First-principles data

TiIrSi2, (100) film, about 8 Å thick (on the ordered crystal's own axes), with Co for the outermost Ir / GGA-PBEsol / ⟨d<sub>NN</sub>⟩: 2.368 Å / thickness d from the bottommost to the topmost atom: 6.118 Å / separation between a replacement atom and the closest atom in the rest of the thin film: 2.195 Å
NbW<sub>2</sub>Mo<sub>2</sub> (Cm, monoclinic), (010)-oriented surface, 4.5 Å thick layer / GGA-PBE / ⟨d<sub>NN</sub>⟩: 2.583 Å / separation of the film's two opposite outermost atomic planes: 2.445 Å / min. internuclear distance: 2.553 Å
GaPO<sub>4</sub> (C222<sub>1</sub>, orthorhombic), (110)-oriented surface, 14.5 Å thick layer / LDA / ⟨d<sub>NN</sub>⟩: 1.584 Å / separation of the film's two opposite outermost atomic planes: 12.82 Å / min. internuclear distance: 1.514 Å
hexagonal GeO<sub>2</sub>, (0001)-oriented surface, 5.7 Å thick layer / GGA-PBEsol / ⟨d<sub>NN</sub>⟩: 1.701 Å / separation of the film's two opposite outermost atomic planes: 4.826 Å / min. internuclear distance: 1.632 Å
In<sub>4</sub>NP<sub>2</sub>As (R3m, rhombohedral), (11-20)-oriented surface, 6.1 Å thick layer / GGA-PBE / ⟨d<sub>NN</sub>⟩: 2.414 Å / separation of the film's two opposite outermost atomic planes: 4.927 Å / min. internuclear distance: 2.095 Å
HfSi2, (110) film, about 11 Å thick, with Zr for the outermost Hf / GGA-PBE / ⟨d<sub>NN</sub>⟩: 2.528 Å / thickness d from the bottommost to the topmost atom: 9.558 Å / separation between a replacement atom and the closest atom in the rest of the thin film: 2.633 Å
Fe (Fm-3m, cubic), (111)-oriented surface, 17.7 Å thick layer / GGA-PBEsol (remark: doubtful) / ⟨d<sub>NN</sub>⟩: 2.374 Å / separation of the film's two opposite outermost atomic planes: 15.60 Å / min. internuclear distance: 2.338 Å
Mn<sub>2</sub>FeGe (Ama2, orthorhombic), (100)-oriented surface, 8.3 Å thick layer / GGA-PBE / ⟨d<sub>NN</sub>⟩: 2.499 Å / separation of the film's two opposite outermost atomic planes: 6.646 Å / min. internuclear distance: 2.457 Å
NiAl<sub>3</sub> (C2/m, monoclinic), (010)-oriented surface, 4.2 Å thick layer / GGA-PBEsol / ⟨d<sub>NN</sub>⟩: 2.589 Å / separation of the film's two opposite outermost atomic planes: 3.003 Å / min. internuclear distance: 2.435 Å
VMnC (I-4m2), (100) surface, 5.9 Å film / GGA-PBEsol (remark: doubtful) / ⟨d<sub>NN</sub>⟩: 1.916 Å / separation of the film's two opposite outermost atomic planes: 4.309 Å / min. internuclear distance: 1.805 Å
marcasite-type FeSe2 (Pnnm), (100) surface, 11.7 Å film / LDA (remark: doubtful) / ⟨d<sub>NN</sub>⟩: 2.258 Å / separation of the film's two opposite outermost atomic planes: 11.51 Å / min. internuclear distance: 2.189 Å
Sc3CoC4 (Immm), (010) surface, 10.7 Å film / GGA-PBEsol / ⟨d<sub>NN</sub>⟩: 1.818 Å / separation of the film's two opposite outermost atomic planes: 9.594 Å / min. internuclear distance: 1.336 Å
Co2Si-type Ni<sub>2</sub>Ge, (001)-oriented surface, 7.3 Å thick layer / GGA-PBE / ⟨d<sub>NN</sub>⟩: 2.389 Å / separation of the film's two opposite outermost atomic planes: 5.957 Å / min. internuclear distance: 2.268 Å
In<sub>3</sub>Al<sub>2</sub>As<sub>2</sub>Sb<sub>3</sub> (R3m, rhombohedral), (11-20)-oriented surface, 8.9 Å thick layer / GGA-PBE / ⟨d<sub>NN</sub>⟩: 2.657 Å / separation of the film's two opposite outermost atomic planes: 7.825 Å / min. internuclear distance: 2.450 Å
Ru<sub>3</sub>NiPt<sub>2</sub>Al<sub>6</sub> (Cmmm, orthorhombic), (010)-oriented surface, 6.4 Å thick layer / r²SCAN / ⟨d<sub>NN</sub>⟩: 2.538 Å / separation of the film's two opposite outermost atomic planes: 4.222 Å / min. internuclear distance: 2.515 Å
Ru2CoSn (Fm-3m), (110) surface, 6.5 Å film / GGA-PBEsol / ⟨d<sub>NN</sub>⟩: 2.557 Å / separation of the film's two opposite outermost atomic planes: 5.005 Å / min. internuclear distance: 2.518 Å
face-centered cubic Pt, (110)-oriented surface, 4.2 Å thick layer / GGA-PBE / ⟨d<sub>NN</sub>⟩: 2.667 Å / separation of the film's two opposite outermost atomic planes: 2.621 Å / min. internuclear distance: 2.621 Å
ZrN (P6<sub>3</sub>/mmc, hexagonal), (10-10)-oriented surface, 8.2 Å thick layer / GGA-PBEsol / ⟨d<sub>NN</sub>⟩: 2.229 Å / separation of the film's two opposite outermost atomic planes: 6.696 Å / min. internuclear distance: 2.169 Å
Bi2Sb4Te9 (C2/m), sheet, 2 layers / PBE+D3(BJ) / ⟨d<sub>NN</sub>⟩: 3.031 Å / thickness d from the bottommost to the topmost atom: 17.61 Å / average interlayer spacing: 10.09 Å
MgPt<sub>2</sub>Al (P2<sub>1</sub>, monoclinic), (001)-oriented surface, 5.0 Å thick layer / r²SCAN / ⟨d<sub>NN</sub>⟩: 2.564 Å / separation of the film's two opposite outermost atomic planes: 3.589 Å / min. internuclear distance: 2.480 Å
HfSnO4 (Cmmm), (010) surface, 10.2 Å film / GGA-PBEsol / ⟨d<sub>NN</sub>⟩: 2.017 Å / separation of the film's two opposite outermost atomic planes: 9.516 Å / min. internuclear distance: 1.966 Å
rock salt HfN, (001)-oriented surface, 11.3 Å thick layer / GGA-PBEsol / ⟨d<sub>NN</sub>⟩: 2.211 Å / separation of the film's two opposite outermost atomic planes: 9.171 Å / min. internuclear distance: 2.151 Å
rock salt LaSe, (001)-oriented surface, 15.3 Å thick layer / GGA-PBE / ⟨d<sub>NN</sub>⟩: 3.002 Å / separation of the film's two opposite outermost atomic planes: 12.60 Å / min. internuclear distance: 2.925 Å
B1 LaTe, (001)-oriented surface, 13.0 Å thick layer / GGA-PBE / ⟨d<sub>NN</sub>⟩: 3.209 Å / separation of the film's two opposite outermost atomic planes: 10.25 Å / min. internuclear distance: 3.150 Å
Au<sub>2</sub>AlSn (P-6m2, hexagonal), (11-20)-oriented surface, 6.1 Å thick layer / GGA-PBEsol / ⟨d<sub>NN</sub>⟩: 2.637 Å / separation of the film's two opposite outermost atomic planes: 4.541 Å / min. internuclear distance: 2.571 Å
face-centered cubic Co, (111)-oriented surface, 6.1 Å thick layer / GGA-PBE / ⟨d<sub>NN</sub>⟩: 2.459 Å / separation of the film's two opposite outermost atomic planes: 3.995 Å / min. internuclear distance: 2.459 Å
SrAu<sub>2</sub>As<sub>2</sub> (P4/nmm, tetragonal), (100)-oriented surface, 6.8 Å thick layer / GGA-PBEsol / ⟨d<sub>NN</sub>⟩: 2.698 Å / separation of the film's two opposite outermost atomic planes: 5.001 Å / min. internuclear distance: 2.509 Å
CdSnSbBi (R3m, rhombohedral), (11-20)-oriented surface, 4.7 Å thick layer / GGA-PBEsol / ⟨d<sub>NN</sub>⟩: 2.774 Å / separation of the film's two opposite outermost atomic planes: 3.312 Å / min. internuclear distance: 2.750 Å
OsS<sub>2</sub> (Pnnm, orthorhombic), (100)-oriented surface, 9.0 Å thick layer / r²SCAN / ⟨d<sub>NN</sub>⟩: 2.223 Å / separation of the film's two opposite outermost atomic planes: 8.557 Å / min. internuclear distance: 2.142 Å
PdAu (P4/nmm, tetragonal), (100)-oriented surface, 5.7 Å thick layer / GGA-PBE / ⟨d<sub>NN</sub>⟩: 2.745 Å / separation of the film's two opposite outermost atomic planes: 4.346 Å / min. internuclear distance: 2.706 Å
YNbO<sub>4</sub> (P2/c, monoclinic), (001)-oriented surface, 13.1 Å thick layer / GGA-PBEsol / ⟨d<sub>NN</sub>⟩: 1.945 Å / separation of the film's two opposite outermost atomic planes: 12.60 Å / min. internuclear distance: 1.826 Å
KO<sub>4</sub>Cl (Pnma, orthorhombic), (001)-oriented surface, 3.7 Å thick layer / GGA-PBE / ⟨d<sub>NN</sub>⟩: 1.695 Å / separation of the film's two opposite outermost atomic planes: 2.718 Å / min. internuclear distance: 1.457 Å